{"compound": "aqueous conversion of [Cu(C2H2N3)(C2H3N3)(H2O)3]⁺ (square pyramidal, doublet, ligand bound by 2 ring N, protonated at ring N) to [Cu(C2H2N3)(C2H3N3)(H2O)4]⁺ (octahedral, doublet, ligand bound by 2 ring N, protonated at ring N)", "system": "balanced by liquid water; ligand, in any protonation state: 1,2,4-triazole", "method": "r²SCAN-D4/SMD//B3LYP-D4 with no outer waters", "remark": "not checked against measurements", "ΔG° at 25 °C [kJ/mol]": 7.3}
{"compound": "aqueous conversion of [Cu(C5HF6O2)(H2O)4]⁺ (octahedral, doublet, ligand bound by 2 carbonyl O) to [Cu(C5HF6O2)(H2O)3]⁺ (square pyramidal, doublet, ligand bound by 2 carbonyl O)", "system": "balanced by liquid water; ligand, in any protonation state: hexafluoroacetylacetonate", "method": "LC-ωPBE-D3(BJ)/SMD//B3LYP-D4 with no outer waters", "remark": "not checked against measurements", "ΔG° at 25 °C [kJ/mol]": -1.6}
{"compound": "aqueous conversion of [Mn(C2H8N2)(OH)(H2O)2]⁺ (distorted trigonal bipyramidal, sextet, ligand bound by 2 amine N) to [Mn(C2H8N2)(OH)(H2O)]⁺ (tetrahedral, sextet, ligand bound by 2 amine N)", "system": "balanced by liquid water; ligand, in any protonation state: ethylenediamine", "method": "LC-ωPBE-D3(BJ)/SMD//B3LYP-D4 with no outer waters", "remark": "not checked against measurements", "ΔG° at 25 °C [kJ/mol]": 2.4}
{"compound": "aqueous conversion of [Ni(C2H3O2)3(H2O)3]⁻ (octahedral, triplet, ligand bound by 3 carboxyl O) to [Ni(C2H3O2)3(H2O)]⁻ (octahedral, triplet, ligand bound by 5 carboxyl O)", "system": "balanced by liquid water; ligand, in any protonation state: acetate", "method": "PBE0-D3(BJ)/SMD//B3LYP-D4 with no outer waters", "remark": "not checked against measurements", "ΔG° at 25 °C [kJ/mol]": -4.0}
{"compound": "aqueous conversion of [Co(H3SiO4)(OH)(H2O)4]⁺ (octahedral, singlet, ligand bound by 1 O, protonated at O ×3) to [Co(H3SiO4)(OH)(H2O)4]⁺ (octahedral, quintet, ligand bound by 1 O, protonated at O ×3)", "system": "ligand, in any protonation state: silicate", "method": "r²SCAN-D4/SMD//B3LYP-D4 with no outer waters", "remark": "not checked against measurements", "ΔG° at 25 °C [kJ/mol]": -1.9}
{"compound": "aqueous conversion of [Mn(SO4)(OH)(H2O)4]⁻ (distorted octahedral, sextet, ligand bound by 1 sulfuryl O) to [Mn(SO4)(OH)(H2O)3]⁻ (trigonal bipyramidal, sextet, ligand bound by 1 sulfuryl O)", "system": "balanced by liquid water; ligand, in any protonation state: sulfate", "method": "ωB97M-V/SMD//B3LYP-D4 with no outer waters", "remark": "not checked against measurements", "ΔG° at 25 °C [kJ/mol]": -7.4}
{"compound": "aqueous conversion of [Ru(C2H5O7P2)(OH)(H2O)2] (octahedral, triplet, ligand bound by 1 alcohol O and 2 phosphoryl O, protonated at phosphoryl O ×2) to [Ru(C2H6O7P2)(OH)2(H2O)] (trigonal bipyramidal, singlet, ligand bound by 1 alcohol O and 1 phosphoryl O, protonated at phosphoryl O ×3)", "system": "balanced by liquid water; ligand, in any protonation state: 1-hydroxyethane-1,1-diphosphonate", "method": "PBE0-D3(BJ)/SMD//B3LYP-D4 with no outer waters", "remark": "not checked against measurements", "ΔG° at 25 °C [kJ/mol]": 36.7}
{"compound": "aqueous conversion of [Co(C5H7O2)2(H2O)2] (octahedral, quartet, ligand bound by 4 carbonyl O) to [Co(C5H7O2)2] (tetrahedral, quartet, ligand bound by 4 carbonyl O)", "system": "balanced by liquid water; ligand, in any protonation state: acetylacetonate", "method": "LC-ωPBE-D3(BJ)/SMD//B3LYP-D4 with no outer waters", "remark": "not checked against measurements", "ΔG° at 25 °C [kJ/mol]": -0.6}
{"compound": "the aqueous conversion of [Ta(C6H6NO6)(OH)2(H2O)] (pentagonal bipyramidal, singlet, ligand bound by 1 amine N and 3 carboxyl O) to [Ta(C6H6NO6)(OH)2(H2O)2] (dodecahedral, singlet, ligand bound by 1 amine N and 3 carboxyl O)", "system": "balanced by liquid water; ligand, in any protonation state: nitrilotriacetate", "method": "PBE0-D3(BJ)/SMD//B3LYP-D4 with no outer waters", "remark": "not checked against measurements", "ΔG° at 25 °C [kJ/mol]": 27.2}
{"compound": "aqueous conversion of [Ce(C10H13N2O8)(H2O)2] (distorted dodecahedral, doublet, ligand bound by 2 amine N and 4 carboxyl O, protonated at carboxyl O) to [Ce(C10H13N2O8)] (octahedral, doublet, ligand bound by 2 amine N and 4 carboxyl O, protonated at carboxyl O)", "system": "balanced by liquid water; ligand, in any protonation state: ethylenediaminetetraacetate", "method": "PBE0-D3(BJ)/SMD//B3LYP-D4 with no outer waters", "remark": "not checked against measurements", "ΔG° at 25 °C [kJ/mol]": 10.7}
{"compound": "aqueous conversion of [Cd(C2O4)(OH)(H2O)2]⁻ (distorted trigonal bipyramidal, singlet, ligand bound by 2 carboxyl O) to [Cd(C2O4)(OH)(H2O)3]⁻ (trigonal bipyramidal, singlet, ligand bound by 1 carboxyl O)", "system": "balanced by liquid water; ligand, in any protonation state: oxalate", "method": "PBE0-D3(BJ)/SMD//B3LYP-D4 with no outer waters", "remark": "not checked against measurements", "ΔG° at 25 °C [kJ/mol]": 26.0}
{"compound": "aqueous conversion of [Ni(CH2N5)2(OH)(H2O)3]⁻ (octahedral, triplet, ligand bound by 2 ring N) to [Ni(CH2N5)2(OH)(H2O)]⁻ (square planar, singlet, ligand bound by 2 ring N)", "system": "balanced by liquid water; ligand, in any protonation state: 5-aminotetrazolate", "method": "PBE0-D3(BJ)/SMD//B3LYP-D4 with no outer waters", "remark": "not checked against measurements; a species may have a lower form", "ΔG° at 25 °C [kJ/mol]": 32.3}
{"compound": "the aqueous conversion of [Ti(SO4)2(H2O)4] (pentagonal bipyramidal, singlet, ligand bound by 3 sulfuryl O) to [Ti(HSO4)(SO4)(OH)(H2O)3] (octahedral, singlet, ligand bound by 2 sulfuryl O, protonated at sulfuryl O)", "system": "balanced by liquid water; ligand, in any protonation state: sulfate", "method": "LC-ωPBE-D3(BJ)/SMD//B3LYP-D4 with no outer waters", "remark": "not checked against measurements", "ΔG° at 25 °C [kJ/mol]": -21.4}
{"compound": "the aqueous conversion of [Bi(C2O4)(OH)(H2O)3] (pentagonal pyramidal, singlet, ligand bound by 2 carboxyl O) to [Bi(C2O4)(OH)(H2O)2] (square pyramidal, singlet, ligand bound by 2 carboxyl O)", "system": "balanced by liquid water; ligand, in any protonation state: oxalate", "method": "ωB97M-V/SMD//B3LYP-D4 with 12 explicit outer waters and a learned potential's vibrations", "remark": "not checked against measurements; unsure by about 10 kJ/mol", "ΔG° at 25 °C [kJ/mol]": 11.0}
{"compound": "aqueous conversion of [Hf(C6H5O)(OH)3(H2O)2] (distorted octahedral, singlet, ligand bound by 1 phenolic O) to [Hf(C6H5O)(OH)3(H2O)3] (pentagonal bipyramidal, singlet, ligand bound by 1 phenolic O)", "system": "balanced by liquid water; ligand, in any protonation state: phenolate", "method": "PBE0-D3(BJ)/SMD//B3LYP-D4 with no outer waters", "remark": "not checked against measurements", "ΔG° at 25 °C [kJ/mol]": 31.4}
{"compound": "aqueous conversion of [Sc(C2O4)2(H2O)3]⁻ (pentagonal bipyramidal, singlet, ligand bound by 4 carboxyl O) to [Sc(C2O4)2(H2O)2]⁻ (octahedral, singlet, ligand bound by 4 carboxyl O)", "system": "balanced by liquid water; ligand, in any protonation state: oxalate", "method": "LC-ωPBE-D3(BJ)/SMD//B3LYP-D4 with no outer waters", "remark": "not checked against measurements", "ΔG° at 25 °C [kJ/mol]": -3.9}